Crystal; System; Method; Remark; Result
unsupported 3-cation-layer (001) slab cleaved from ferroelectric o-Hf₀.₅Zr₀.₅O₂ (Pca21); polar axis c, Hf and Zr in alternate planes, 1×2 cell, with 1 × (O²⁻ added on the positive face and O²⁻ taken off on the negative face) per 53 Å² cell, faces named by its polarization as cut; r²SCAN+rVV10; "not checked against measurements; the film left that phase as it relaxed, and what it became depends on the search"; "out-of-plane distance between metal-ion layers 1 and 2, numbered from the positively poled face 2.596 angstrom; out-of-plane distance between metal-ion layers 2 and 3, numbered from the positively poled face 2.704 angstrom"
unsupported (111) nanosheet comprising 5 cationic layers of m-HfO₂ (P21/c); bare; r²SCAN+rVV10; not checked against measurements; "interlayer separation Δz between cation planes 1 and 2 (plane 1 at the surface, two-face average) 2.803 angstrom; interlayer separation Δz between cation planes 2 and 3 (plane 1 at the surface, two-face average) 2.815 angstrom"
unsupported 6-cation-layer ZrO₂ (100) slab cleaved from the antipolar Pbca phase; indexed on a 10.1 × 5.3 × 5.1 Å cell, 1×2 cell, bare; r²SCAN+rVV10; not checked against measurements; "interlayer separation Δz between cation planes 1 and 2 (plane 1 at the surface, two-face average) 2.275 angstrom; interlayer separation Δz between cation planes 2 and 3 (plane 1 at the surface, two-face average) 2.715 angstrom; interlayer separation Δz between cation planes 3 and 4 (plane 1 at the surface, two-face average) 2.320 angstrom"